Calculated properties

We ran DD-r2SCANH on MgBi2Te4 (R-3m) and found that its calculated band gap is 1.21 eV.